Relaxed structures from a DFT study of N2 adsorbed on Mo(110) precovered with 2.3 (Cp) per nm²

They can include metastable forms and reference structures, such as a clean host or a free molecule. Learned potentials proposed many of the starting structures, and made any amorphous part.

A slab (C20H20Mo100N2), relaxed in rev-vdW-DF2 with the first 50 atoms held:
142
Lattice="13.6343 0 0 -4.5448 12.8545 0 0 0 22.5" pbc="T T F"
Mo 0 0 6
Mo 2.727 0 6
Mo 5.454 0 6
Mo 8.181 0 6
Mo 10.907 0 6
Mo -0.909 2.571 6
Mo 1.818 2.571 6
Mo 4.545 2.571 6
Mo 7.272 2.571 6
Mo 9.998 2.571 6
Mo -1.818 5.142 6
Mo 0.909 5.142 6
Mo 3.636 5.142 6
Mo 6.363 5.142 6
Mo 9.089 5.142 6
Mo -2.727 7.713 6
Mo 0 7.713 6
Mo 2.727 7.713 6
Mo 5.454 7.713 6
Mo 8.181 7.713 6
Mo -3.636 10.284 6
Mo -0.909 10.284 6
Mo 1.818 10.284 6
Mo 4.545 10.284 6
Mo 7.272 10.284 6
Mo 0.909 1.286 8.226
Mo 3.636 1.286 8.226
Mo 6.363 1.286 8.226
Mo 9.089 1.286 8.226
Mo 11.816 1.286 8.226
Mo 0 3.856 8.226
Mo 2.727 3.856 8.226
Mo 5.454 3.856 8.226
Mo 8.181 3.856 8.226
Mo 10.907 3.856 8.226
Mo -0.909 6.427 8.226
Mo 1.818 6.427 8.226
Mo 4.545 6.427 8.226
Mo 7.272 6.427 8.226
Mo 9.999 6.427 8.226
Mo -1.818 8.998 8.226
Mo 0.909 8.998 8.226
Mo 3.636 8.998 8.226
Mo 6.363 8.998 8.226
Mo 9.089 8.998 8.226
Mo -2.727 11.569 8.226
Mo 0 11.569 8.226
Mo 2.727 11.569 8.226
Mo 5.454 11.569 8.226
Mo 8.181 11.569 8.226
Mo 2.736 0.003 10.417
Mo -0.904 2.577 10.424
Mo 4.559 2.585 10.431
Mo 7.272 2.552 10.431
Mo 0.923 5.115 10.425
Mo -2.734 7.734 10.418
Mo 2.71 7.703 10.441
Mo 8.186 7.691 10.444
Mo 4.542 10.275 10.415
Mo 5.428 0.002 10.464
Mo 13.621 0.002 10.489
Mo 1.831 2.55 10.472
Mo 10.006 2.569 10.495
Mo 3.635 5.144 10.451
Mo 9.085 5.139 10.473
Mo -1.821 5.155 10.474
Mo 6.369 5.156 10.457
Mo -0.017 7.711 10.466
Mo 5.443 7.729 10.465
Mo -0.893 10.282 10.471
Mo 1.834 10.28 10.465
Mo 7.274 10.275 10.472
Mo 9.987 10.284 10.473
Mo 6.361 12.84 10.458
Mo 3.615 12.852 10.457
Mo 0.881 1.304 12.548
Mo 2.686 11.6 12.534
Mo 5.405 3.844 12.589
Mo 8.165 3.806 12.609
Mo 0.037 3.874 12.565
Mo 10.997 3.866 12.625
Mo -0.871 6.423 12.566
Mo 1.851 6.437 12.624
Mo 7.242 6.473 12.629
Mo 10.062 6.484 12.601
Mo 6.411 9.003 12.557
Mo 0.003 11.516 12.588
Mo -2.696 11.602 12.575
Mo 5.499 11.587 12.599
Mo 9.067 1.207 12.679
Mo 3.631 1.27 12.676
Mo 6.355 1.331 12.688
Mo 11.844 1.324 12.711
Mo 2.745 3.823 12.671
Mo 4.514 6.458 12.671
Mo -1.835 8.923 12.746
Mo 0.951 8.941 12.696
Mo 3.673 9.041 12.679
Mo 9.092 9.098 12.655
Mo 8.129 11.543 12.839
N 9.622 4.743 13.921
N 8.563 5.551 13.915
C 5.613 2.7 14.639
C 2.916 6.746 14.649
C 1.699 7.64 14.641
C -1.798 10.712 14.647
C 5.224 12.682 14.637
C 5.113 1.309 14.745
C 3.227 2.682 14.732
C 4.4 3.588 14.651
C 4.092 7.65 14.736
C 2.208 9.03 14.743
C 10.262 8.963 14.674
C 9.483 10.26 14.692
C -3.12 11.342 14.728
C 6.507 11.883 14.681
C 12.153 0.027 14.802
C 10.156 1.247 14.763
C 3.677 1.32 14.913
C 11.58 1.35 14.946
C 3.643 9.011 14.92
C -1.936 9.257 14.861
H -0.902 11.226 15.031
H 9.484 2.022 15.15
H 2.259 3.001 15.137
H 5.056 7.328 15.146
H 5.718 0.495 15.156
H 6.486 3.009 15.224
H 0.84 7.338 15.248
H 9.846 8.078 15.167
H 1.61 9.847 15.16
H 4.362 12.315 15.206
H 4.434 4.481 15.28
H 2.882 5.861 15.293
H 6.518 11 15.331
H -3.259 12.233 15.347
H 8.536 12.656 15.328
H 3.11 0.543 15.422
H 12.077 2.184 15.439
H 4.217 9.792 15.417
H 8.662 10.301 15.419
H -1.316 8.715 15.579

A slab (C20H20Mo100N2), relaxed in rev-vdW-DF2 with the first 50 atoms held:
142
Lattice="13.6343 0 0 -4.5448 12.8545 0 0 0 22.5" pbc="T T F"
Mo 0 0 6
Mo 2.727 0 6
Mo 5.454 0 6
Mo 8.181 0 6
Mo 10.907 0 6
Mo -0.909 2.571 6
Mo 1.818 2.571 6
Mo 4.545 2.571 6
Mo 7.272 2.571 6
Mo 9.998 2.571 6
Mo -1.818 5.142 6
Mo 0.909 5.142 6
Mo 3.636 5.142 6
Mo 6.363 5.142 6
Mo 9.089 5.142 6
Mo -2.727 7.713 6
Mo 0 7.713 6
Mo 2.727 7.713 6
Mo 5.454 7.713 6
Mo 8.181 7.713 6
Mo -3.636 10.284 6
Mo -0.909 10.284 6
Mo 1.818 10.284 6
Mo 4.545 10.284 6
Mo 7.272 10.284 6
Mo 0.909 1.286 8.226
Mo 3.636 1.286 8.226
Mo 6.363 1.286 8.226
Mo 9.089 1.286 8.226
Mo 11.816 1.286 8.226
Mo 0 3.856 8.226
Mo 2.727 3.856 8.226
Mo 5.454 3.856 8.226
Mo 8.181 3.856 8.226
Mo 10.907 3.856 8.226
Mo -0.909 6.427 8.226
Mo 1.818 6.427 8.226
Mo 4.545 6.427 8.226
Mo 7.272 6.427 8.226
Mo 9.999 6.427 8.226
Mo -1.818 8.998 8.226
Mo 0.909 8.998 8.226
Mo 3.636 8.998 8.226
Mo 6.363 8.998 8.226
Mo 9.089 8.998 8.226
Mo -2.727 11.569 8.226
Mo 0 11.569 8.226
Mo 2.727 11.569 8.226
Mo 5.454 11.569 8.226
Mo 8.181 11.569 8.226
Mo 0.015 0.011 10.438
Mo 1.844 2.567 10.426
Mo 7.265 2.564 10.412
Mo 3.597 5.147 10.423
Mo -2.708 7.71 10.42
Mo 0.012 7.722 10.447
Mo -0.917 10.283 10.436
Mo 7.278 10.297 10.401
Mo 0.899 12.835 10.448
Mo 8.171 0.017 10.454
Mo -0.891 2.575 10.459
Mo 4.559 2.569 10.466
Mo 10.007 2.566 10.498
Mo 0.889 5.143 10.473
Mo 6.359 5.143 10.498
Mo 9.072 5.142 10.478
Mo 11.787 5.14 10.471
Mo 2.731 7.714 10.47
Mo 5.446 7.72 10.458
Mo 8.186 7.705 10.478
Mo 1.835 10.279 10.454
Mo 4.536 10.305 10.453
Mo 9.997 10.278 10.471
Mo 6.386 12.846 10.465
Mo -1.814 12.852 10.451
Mo 2.706 3.837 12.544
Mo 5.402 3.882 12.541
Mo 9.103 8.968 12.532
Mo 9.126 1.241 12.553
Mo 0.916 1.254 12.615
Mo 0.015 3.818 12.566
Mo 8.139 3.844 12.618
Mo 4.477 6.418 12.621
Mo 9.95 6.446 12.606
Mo 0.864 8.932 12.606
Mo -1.808 8.97 12.645
Mo 6.346 9.015 12.554
Mo 0.014 11.614 12.596
Mo 5.428 11.605 12.55
Mo 3.678 1.267 12.67
Mo 6.412 1.344 12.676
Mo 11.872 1.261 12.722
Mo 10.948 3.779 12.661
Mo -0.925 6.379 12.656
Mo 1.778 6.449 12.711
Mo 8.168 11.536 12.682
Mo -2.744 11.563 12.65
Mo 2.677 11.565 12.697
Mo 3.671 9.081 12.762
Mo 7.1 6.533 12.885
N 8.553 5.468 13.928
N 9.666 4.742 14.002
C 1.009 0.169 14.644
C -0.36 8.671 14.62
C 5.407 9.176 14.648
C 1.204 11.871 14.619
C -0.057 12.708 14.634
C -0.255 0.989 14.651
C 4.935 1.266 14.733
C 5.554 6.779 14.701
C 4.115 7.206 14.743
C -1.495 7.721 14.711
C 0.886 7.826 14.664
C 6.382 8.018 14.66
C -3.97 11.605 14.72
C 2.332 12.827 14.737
C 12.254 0.029 14.764
C 0.436 6.419 14.762
C 6.365 1.309 14.924
C -0.999 6.384 14.905
C 4.053 8.67 14.887
C 8.234 11.544 14.917
H 4.3 2.062 15.137
H -2.483 8.006 15.084
H 5.696 10.119 15.125
H -3.328 10.812 15.12
H 3.306 12.542 15.146
H 11.29 0.305 15.198
H -0.274 1.905 15.249
H 1.054 5.618 15.178
H -0.381 9.579 15.231
H 1.219 10.966 15.236
H 1.831 0.507 15.281
H -1.576 5.561 15.323
H 5.85 5.947 15.347
H 3.412 6.579 15.297
H 7.25 8.108 15.323
H 1.701 8.164 15.307
H -0.875 12.37 15.278
H 6.908 2.121 15.404
H 7.716 10.73 15.422
H 3.392 9.163 15.607

A slab (C20H20Mo100N2), relaxed in rev-vdW-DF2 with the first 50 atoms held:
142
Lattice="13.6343 0 0 -4.5448 12.8545 0 0 0 22.5" pbc="T T F"
Mo 0 0 6
Mo 2.727 0 6
Mo 5.454 0 6
Mo 8.181 0 6
Mo 10.907 0 6
Mo -0.909 2.571 6
Mo 1.818 2.571 6
Mo 4.545 2.571 6
Mo 7.272 2.571 6
Mo 9.998 2.571 6
Mo -1.818 5.142 6
Mo 0.909 5.142 6
Mo 3.636 5.142 6
Mo 6.363 5.142 6
Mo 9.089 5.142 6
Mo -2.727 7.713 6
Mo 0 7.713 6
Mo 2.727 7.713 6
Mo 5.454 7.713 6
Mo 8.181 7.713 6
Mo -3.636 10.284 6
Mo -0.909 10.284 6
Mo 1.818 10.284 6
Mo 4.545 10.284 6
Mo 7.272 10.284 6
Mo 0.909 1.286 8.226
Mo 3.636 1.286 8.226
Mo 6.363 1.286 8.226
Mo 9.089 1.286 8.226
Mo 11.816 1.286 8.226
Mo 0 3.856 8.226
Mo 2.727 3.856 8.226
Mo 5.454 3.856 8.226
Mo 8.181 3.856 8.226
Mo 10.907 3.856 8.226
Mo -0.909 6.427 8.226
Mo 1.818 6.427 8.226
Mo 4.545 6.427 8.226
Mo 7.272 6.427 8.226
Mo 9.999 6.427 8.226
Mo -1.818 8.998 8.226
Mo 0.909 8.998 8.226
Mo 3.636 8.998 8.226
Mo 6.363 8.998 8.226
Mo 9.089 8.998 8.226
Mo -2.727 11.569 8.226
Mo 0 11.569 8.226
Mo 2.727 11.569 8.226
Mo 5.454 11.569 8.226
Mo 8.181 11.569 8.226
Mo 0.011 0.016 10.435
Mo 1.846 2.572 10.43
Mo 7.268 2.564 10.411
Mo 3.628 5.146 10.42
Mo -2.709 7.707 10.415
Mo -0.007 7.716 10.424
Mo 5.451 7.733 10.445
Mo -0.916 10.28 10.447
Mo 7.272 10.291 10.405
Mo 2.73 -0.001 10.45
Mo 8.164 0.016 10.451
Mo -0.89 2.578 10.453
Mo 4.564 2.567 10.47
Mo 10.004 2.563 10.492
Mo 0.892 5.143 10.462
Mo 6.353 5.149 10.507
Mo 9.076 5.143 10.481
Mo 11.79 5.139 10.465
Mo 2.723 7.718 10.482
Mo 8.189 7.713 10.473
Mo 1.818 10.276 10.464
Mo 4.528 10.306 10.458
Mo 9.989 10.283 10.469
Mo 0.9 12.83 10.454
Mo 6.381 12.842 10.464
Mo 5.403 3.873 12.54
Mo 9.1 8.979 12.53
Mo 5.401 11.598 12.54
Mo 9.129 1.243 12.557
Mo 0.911 1.256 12.619
Mo 0.007 3.837 12.575
Mo 2.704 3.842 12.554
Mo 8.161 3.824 12.621
Mo 1.824 6.36 12.568
Mo 9.992 6.465 12.614
Mo -1.862 8.978 12.631
Mo 6.322 8.991 12.586
Mo 0.019 11.621 12.606
Mo 3.674 1.269 12.668
Mo 11.872 1.26 12.713
Mo 6.415 1.352 12.676
Mo 10.986 3.788 12.661
Mo -0.885 6.433 12.667
Mo 4.484 6.415 12.733
Mo 0.859 8.958 12.673
Mo 3.651 9.034 12.688
Mo 8.142 11.531 12.685
Mo -2.769 11.583 12.651
Mo 2.685 11.581 12.71
Mo 7.201 6.521 12.784
N 9.71 4.738 13.947
N 8.594 5.455 13.967
C 0.99 0.144 14.643
C -0.261 0.985 14.649
C 0.65 7.06 14.622
C 5.285 8.823 14.633
C 1.176 11.915 14.634
C -0.074 12.765 14.63
C 6.861 0 14.743
C 4.936 1.319 14.725
C 6.468 7.886 14.676
C 4.078 7.963 14.736
C -4.01 11.586 14.723
C 12.235 0.042 14.76
C 5.912 6.518 14.825
C -0.705 6.555 14.849
C -1.568 7.72 14.783
C 0.673 8.527 14.811
C -0.736 8.93 14.765
C 6.367 1.344 14.923
H 1.516 6.435 14.913
C 8.192 11.549 14.919
C 4.48 6.592 14.966
H 4.309 2.123 15.124
H -3.382 10.785 15.127
H 11.272 0.333 15.187
H -0.266 1.9 15.248
H -2.587 7.71 15.172
H 3.14 8.337 15.153
H 5.33 9.741 15.23
H -1.069 9.867 15.216
H 3.287 12.559 15.152
H 1.816 0.47 15.281
H 6.478 5.707 15.286
H 7.335 8.175 15.279
H 1.174 11.023 15.267
H -0.894 12.444 15.281
H 6.918 2.15 15.403
H -0.961 5.631 15.367
H 7.654 10.744 15.417
H 3.878 5.844 15.48
H 1.367 9.013 15.502

A slab (C20H20Mo100N2), relaxed in rev-vdW-DF2 with the first 50 atoms held:
142
Lattice="13.6343 0 0 -4.5448 12.8545 0 0 0 22.5" pbc="T T F"
Mo 0 0 6
Mo 2.727 0 6
Mo 5.454 0 6
Mo 8.181 0 6
Mo 10.907 0 6
Mo -0.909 2.571 6
Mo 1.818 2.571 6
Mo 4.545 2.571 6
Mo 7.272 2.571 6
Mo 9.998 2.571 6
Mo -1.818 5.142 6
Mo 0.909 5.142 6
Mo 3.636 5.142 6
Mo 6.363 5.142 6
Mo 9.089 5.142 6
Mo -2.727 7.713 6
Mo 0 7.713 6
Mo 2.727 7.713 6
Mo 5.454 7.713 6
Mo 8.181 7.713 6
Mo -3.636 10.284 6
Mo -0.909 10.284 6
Mo 1.818 10.284 6
Mo 4.545 10.284 6
Mo 7.272 10.284 6
Mo 0.909 1.286 8.226
Mo 3.636 1.286 8.226
Mo 6.363 1.286 8.226
Mo 9.089 1.286 8.226
Mo 11.816 1.286 8.226
Mo 0 3.856 8.226
Mo 2.727 3.856 8.226
Mo 5.454 3.856 8.226
Mo 8.181 3.856 8.226
Mo 10.907 3.856 8.226
Mo -0.909 6.427 8.226
Mo 1.818 6.427 8.226
Mo 4.545 6.427 8.226
Mo 7.272 6.427 8.226
Mo 9.999 6.427 8.226
Mo -1.818 8.998 8.226
Mo 0.909 8.998 8.226
Mo 3.636 8.998 8.226
Mo 6.363 8.998 8.226
Mo 9.089 8.998 8.226
Mo -2.727 11.569 8.226
Mo 0 11.569 8.226
Mo 2.727 11.569 8.226
Mo 5.454 11.569 8.226
Mo 8.181 11.569 8.226
Mo 1.842 2.575 10.435
Mo 7.267 2.571 10.409
Mo 3.606 5.152 10.427
Mo -2.702 7.717 10.434
Mo 0.005 7.722 10.438
Mo 2.72 7.712 10.449
Mo 5.435 7.706 10.446
Mo -0.905 10.277 10.43
Mo 1.834 10.287 10.439
Mo 7.27 10.275 10.425
Mo 6.367 12.832 10.433
Mo 8.171 0.021 10.452
Mo -0.887 2.561 10.479
Mo 4.559 2.568 10.462
Mo 10.011 2.569 10.495
Mo 0.887 5.146 10.469
Mo 6.357 5.145 10.49
Mo 11.8 5.141 10.471
Mo 9.079 5.151 10.481
Mo 8.176 7.726 10.489
Mo -3.626 10.276 10.467
Mo 4.54 10.286 10.475
Mo -1.834 12.845 10.455
Mo 0.894 12.838 10.453
Mo 9.072 12.847 10.455
Mo 2.744 3.884 12.536
Mo 5.414 3.888 12.544
Mo 5.425 11.634 12.532
Mo 9.119 1.257 12.558
Mo 0 3.783 12.607
Mo 8.128 3.834 12.624
Mo 10.937 3.821 12.639
Mo 4.524 6.481 12.641
Mo 9.981 6.478 12.611
Mo 0.887 8.949 12.587
Mo 9.113 9.033 12.556
Mo -2.73 11.546 12.594
Mo 0.02 11.622 12.596
Mo 8.232 11.639 12.627
Mo 1.011 1.318 12.667
Mo 3.685 1.272 12.693
Mo 6.412 1.362 12.683
Mo -0.895 6.394 12.672
Mo 1.779 6.42 12.657
Mo -1.81 8.995 12.667
Mo 3.652 8.998 12.662
Mo 6.385 9.081 12.691
Mo 2.676 11.592 12.683
Mo 11.763 1.236 12.759
Mo 7.156 6.478 12.784
N 9.677 4.729 13.971
N 8.593 5.492 13.959
C 4.404 7.624 14.65
C -0.35 8.742 14.633
C 1.169 11.895 14.623
C -4.088 12.626 14.55
C -0.085 12.747 14.637
C 8.035 12.794 14.647
C 4.92 1.298 14.746
C -0.009 2.071 14.741
C 5.674 6.807 14.688
C -1.445 7.747 14.727
C 0.928 7.964 14.673
C 4.831 9.046 14.726
C 2.306 12.842 14.737
C 1.063 1.092 14.822
C 0.545 6.537 14.752
C 6.791 7.781 14.797
C 6.355 1.326 14.931
C 12.323 1.385 14.856
C -0.886 6.429 14.915
C 6.26 9.114 14.932
H -3.613 11.745 15.016
H 0.124 3.09 15.133
H 1.212 5.761 15.146
H -2.434 7.995 15.122
H 4.184 9.835 15.127
H 3.282 12.55 15.135
H 4.301 2.099 15.163
H 7.752 7.518 15.241
H -0.416 9.667 15.212
H 1.176 10.996 15.249
H 7.436 12.09 15.236
H 5.687 5.913 15.318
H 3.577 7.289 15.285
H 1.747 8.341 15.294
H -0.918 12.411 15.266
H 1.97 1.226 15.412
H 6.906 2.129 15.416
H -1.415 5.592 15.369
H 6.776 9.931 15.432
H 11.555 1.739 15.547

A slab (C20H20Mo100), relaxed in rev-vdW-DF2 with the first 50 atoms held:
140
Lattice="13.6343 0 0 -4.5448 12.8545 0 0 0 22.5" pbc="T T F"
Mo 0 0 6
Mo 2.727 0 6
Mo 5.454 0 6
Mo 8.181 0 6
Mo 10.907 0 6
Mo -0.909 2.571 6
Mo 1.818 2.571 6
Mo 4.545 2.571 6
Mo 7.272 2.571 6
Mo 9.998 2.571 6
Mo -1.818 5.142 6
Mo 0.909 5.142 6
Mo 3.636 5.142 6
Mo 6.363 5.142 6
Mo 9.089 5.142 6
Mo -2.727 7.713 6
Mo 0 7.713 6
Mo 2.727 7.713 6
Mo 5.454 7.713 6
Mo 8.181 7.713 6
Mo -3.636 10.284 6
Mo -0.909 10.284 6
Mo 1.818 10.284 6
Mo 4.545 10.284 6
Mo 7.272 10.284 6
Mo 0.909 1.286 8.226
Mo 3.636 1.286 8.226
Mo 6.363 1.286 8.226
Mo 9.089 1.286 8.226
Mo 11.816 1.286 8.226
Mo 0 3.856 8.226
Mo 2.727 3.856 8.226
Mo 5.454 3.856 8.226
Mo 8.181 3.856 8.226
Mo 10.907 3.856 8.226
Mo -0.909 6.427 8.226
Mo 1.818 6.427 8.226
Mo 4.545 6.427 8.226
Mo 7.272 6.427 8.226
Mo 9.999 6.427 8.226
Mo -1.818 8.998 8.226
Mo 0.909 8.998 8.226
Mo 3.636 8.998 8.226
Mo 6.363 8.998 8.226
Mo 9.089 8.998 8.226
Mo -2.727 11.569 8.226
Mo 0 11.569 8.226
Mo 2.727 11.569 8.226
Mo 5.454 11.569 8.226
Mo 8.181 11.569 8.226
Mo 2.739 0.002 10.416
Mo -0.906 2.577 10.432
Mo 4.566 2.584 10.438
Mo 0.919 5.115 10.431
Mo 6.358 5.168 10.431
Mo 2.708 7.702 10.438
Mo 8.175 7.699 10.42
Mo 10.884 7.713 10.441
Mo 4.543 10.278 10.414
Mo 5.435 0.009 10.463
Mo 8.161 0.001 10.463
Mo 13.625 0.002 10.492
Mo 1.833 2.55 10.475
Mo 7.285 2.573 10.462
Mo 10.014 2.559 10.471
Mo -1.819 5.144 10.459
Mo 3.636 5.139 10.457
Mo 9.086 5.136 10.463
Mo -0.019 7.713 10.464
Mo 5.442 7.727 10.471
Mo -0.894 10.279 10.466
Mo 1.837 10.282 10.462
Mo 7.276 10.277 10.475
Mo 9.991 10.281 10.475
Mo 6.359 12.839 10.459
Mo 6.417 8.982 12.547
Mo 2.691 11.604 12.538
Mo 0.885 1.297 12.55
Mo 0.008 3.873 12.556
Mo 5.451 3.867 12.611
Mo 8.203 3.87 12.569
Mo 10.9 3.885 12.573
Mo -0.925 6.415 12.565
Mo 1.847 6.428 12.619
Mo 7.294 6.449 12.557
Mo 10.014 6.427 12.58
Mo 0.008 11.519 12.576
Mo -2.695 11.595 12.583
Mo 5.5 11.59 12.597
Mo 3.628 1.274 12.681
Mo 6.351 1.318 12.704
Mo 9.072 1.25 12.689
Mo 11.839 1.332 12.71
Mo 2.754 3.828 12.662
Mo 4.518 6.457 12.668
Mo 0.949 8.929 12.69
Mo 3.668 9.041 12.677
Mo 9.107 9.051 12.66
Mo -1.804 8.95 12.76
Mo 8.132 11.531 12.826
C 5.606 2.695 14.647
C 2.912 6.739 14.648
C 1.693 7.627 14.638
C 5.243 12.687 14.638
C 5.093 1.307 14.741
C 3.22 2.698 14.737
C 4.401 3.59 14.655
C 4.086 7.643 14.736
C 10.262 8.943 14.682
C 2.198 9.019 14.74
C 9.483 10.238 14.69
C -1.801 10.692 14.663
C -3.122 11.323 14.733
C 6.517 11.877 14.677
C 12.171 0.012 14.792
C 10.187 1.249 14.765
C 3.657 1.333 14.916
C 11.613 1.339 14.945
C 3.633 9.003 14.917
C -1.935 9.239 14.874
H -0.905 11.21 15.038
H 2.254 3.027 15.137
H 5.049 7.324 15.148
H 5.689 0.487 15.153
H 9.522 2.024 15.16
H 6.475 2.992 15.241
H 0.833 7.323 15.242
H 9.848 8.06 15.179
H 1.598 9.835 15.155
H 4.379 12.326 15.206
H 4.439 4.488 15.278
H 2.879 5.849 15.284
H 6.525 10.991 15.323
H 8.557 12.632 15.307
H 3.082 0.56 15.422
H 12.119 2.164 15.443
H 4.206 9.787 15.411
H 8.653 10.283 15.406
H -3.264 12.21 15.357
H -1.314 8.696 15.589
